At the r2SCAN+rVV10 level, AgInBi2 [P4/mmm] shows a NN Ag–Bi separation of 3.14 Å and a shortest In–In distance of 3.43 Å. According to r²SCAN, NH$_4$PbCl$_3$ [R3] has an ab-plane hole mass of 0.59 m0 and an effective mass of holes in the c direction of 0.36 m0. At the r²SCAN level, AgMg$_4$(AsO$_4$)$_3$ [I$\bar{4}$2d] shows a NN As–O separation of 1.69 Å, a NN Mg–O separation of 2.03 Å and a NN Ag–O separation of 2.38 Å. According to r²SCAN, BaCaAg$_{10}$ [Pmmm] has a mean Bader basin volume V$_{Bader}$ of Ba of 26.9 Å^3, a mean Bader basin volume V$_{Bader}$ of Ca of 15.7 Å^3 and a mean Bader basin volume V$_{Bader}$ of Ag of 21.8 Å^3. According to r2SCAN+rVV10, Ca2 Ce1 Se6 Tl3 [C2/m] has a D(E$_F$) of 0.53 per eV per atom. According to r2SCAN+rVV10, RbTl2UCl8 [P2/m] has an electron band mass of 17.00 m0. According to r2SCAN+rVV10, KRuHCl$_6$ [P$\bar{1}$] has a net spin moment of 0.00 μ_B/atom. At the r²SCAN level, HfPt$_6$Sb [P4/mmm] shows a NN Hf–Pt separation of 2.81 Å, a shortest Pt–Pt distance of 2.81 Å and a NN Pt–Sb separation of 2.84 Å. According to r2SCAN+U, LiMo$_3$O$_4$(PO$_4$)$_3$ [P$\bar{1}$] has a net spin moment of 0.00 μ_B/atom. At the r2SCAN+U level, CuNi$_9$O$_{10}$ [P$\bar{1}$] shows a V$_{zz}$(Cu) of -18.7 ×10²¹ V/m², an electric field gradient asymmetry η at the copper nucleus of 0.63, an absolute value of eQV_zz/h at the copper nucleus of 99.3 MHz and a highest pure quadrupole resonance frequency of copper of 52.8 MHz. According to r²SCAN, Ni$_2$AuZn$_3$ [P4/mmm] has a reflectance dip wavelength of 470 nm and a dip reflectivity R$_{dip}$ of 39 %. According to r²SCAN, Nb$_{12}$Zn$_3$Al [Pmmm] has an absorptive part of the interband relative permittivity at 0.5 eV of 164, an absorptive part of the interband relative permittivity at 0.75 eV of 66, an absorptive part of the interband relative permittivity at 1 eV of 30, an absorptive part of the interband relative permittivity at 1.25 eV of 32, an absorptive part of the interband relative permittivity at 1.5 eV of 36 and an absorptive part of the interband relative permittivity at 2 eV of 25. At the r2SCAN+rVV10 level, Fr$_5$BrF$_4$ [C2/m] shows an effective hole mass parallel to b of 1.2 m0. At the r²SCAN level, Ta2MoFe [Fm-3m] shows a DOS at E$_F$ with SOC of 0.38 per eV per atom. At the r²SCAN level, Mg$_2$In$_2$Ga$_{15}$ [R$\bar{3}$m] shows a D(E$_F$) of 0.39 per eV per atom. At the r2SCAN+U level, Br2 I4 Rb2 U1 [C2/m] shows a U-projected spin moment magnitude from a calculation with spin-orbit coupling of 1.87 μ_B. According to r²SCAN, Ti2MoGa [P4/mmm] has an intensity reflection coefficient at 450 nm of 55 %, an intensity reflection coefficient at 550 nm of 54 %, an intensity reflection coefficient at 633 nm of 55 % and an intensity reflection coefficient at 650 nm of 55 %. According to r²SCAN, Y$_6$ZnSi$_2$S$_{14}$ [P3] has a formation energy per atom of -1.85 eV atom⁻¹. According to r2SCAN+rVV10, Ca3As2 [R-3c] has a distance to the convex hull of 62 meV atom⁻¹, an E$_{coh}$ of 3.87 eV atom⁻¹ and a density of 2.92 g cm⁻³. In experiments on Ca3As2 (phase not stated), the density is 3.031 g/cm³ (298 K). At the r²SCAN level, MoNiRu$_2$ [P4/mmm] shows an average volume per atom of 13.2 Å³/atom. At the r2SCAN shifted to the HSE06 gap level, Sc$_3$CrS$_6$ [R$\bar{3}$] shows a n(0) of 2.80, an electronic dielectric constant of 7.85, an index of refraction at 589 nm of 3.47, a Δn (long-wavelength limit) of 0.024, a Δn(589 nm) of 0.225 and a direct absorption edge (α = 1 μm⁻¹) of 1.98 eV. According to r2SCAN+rVV10, LaNdH$_2$I$_4$ [P$\bar{6}$m2] has an energy separation between the two highest valence bands of 0.24 eV. According to r²SCAN, Zr$_8$NiCu$_3$ [P4/mmm] has a mean Bader basin volume V$_{Bader}$ of Zr of 18.3 Å^3, a mean Bader basin volume V$_{Bader}$ of Ni of 19.3 Å^3 and a mean Bader basin volume V$_{Bader}$ of Cu of 19.7 Å^3. According to r2SCAN+U, KPu$_2$I$_6$ [P$\bar{3}$1m] has a mean Bader basin volume V$_{Bader}$ of K of 24.4 Å^3, a mean Bader basin volume V$_{Bader}$ of Pu of 24.6 Å^3 and a mean Bader basin volume V$_{Bader}$ of I of 57.6 Å^3. According to r²SCAN, Sc$_2$HfAg [P4/mmm] has a mean Bader basin volume V$_{Bader}$ of Sc of 13.4 Å^3, a mean Bader basin volume V$_{Bader}$ of Hf of 31.9 Å^3 and a mean Bader basin volume V$_{Bader}$ of Ag of 27.4 Å^3. At the r²SCAN level, RbMnPaN3 [P21/m] shows a NN Mn–N separation of 1.91 Å, a NN Pa–N separation of 2.25 Å and a NN Rb–N separation of 3.08 Å. At the r²SCAN level, Sc$_4$NiPd$_2$Zn [R$\bar{3}$m] shows a free-carrier plasma energy without interband screening of 5.20 eV, an unscreened plasma energy (minimum over polarisation directions) of 5.01 eV, a lowest volume plasmon energy E$_p$ of 12.51 eV, a Q$_{LSP}$ (−ε′/ε″) at 633 nm of 0.37, an absorptance averaged over the solar spectrum in the opaque limit of 40 % and a daylight transmittance of a 10 nm film of 51 %. According to r²SCAN, the 189Os Mössbauer effect in double perovskite Ca$_2$FeOsO$_6$ has an Os isomer shift relative to a ¹⁸⁹Ir source of -0.17 mm/s. At the r²SCAN level, Li4PdP2S8 [P-1] shows an electron effective mass at 15° from the a axis of 1.4 m0, a m$_e$* at 22° from [01$\bar{1}$] of 3.4 m0 and a m$_e$* at 24° from [011] of 15 m0. At the r²SCAN level, MgRhPt2 [Cmmm] shows a mean Bader basin volume V$_{Bader}$ of Mg of 5.0 Å^3, a mean Bader basin volume V$_{Bader}$ of Rh of 15.0 Å^3 and a mean Bader basin volume V$_{Bader}$ of Pt of 19.6 Å^3. According to r²SCAN, MnNiPdAl [I$\bar{4}$m2] has an intensity reflection coefficient at 450 nm of 43 %, an intensity reflection coefficient at 550 nm of 48 %, an intensity reflection coefficient at 633 nm of 52 % and an intensity reflection coefficient at 650 nm of 53 %. According to r2SCAN+rVV10, FrAg$_2$AuS$_2$ [C2/m] has an electron band mass of 0.47 m0.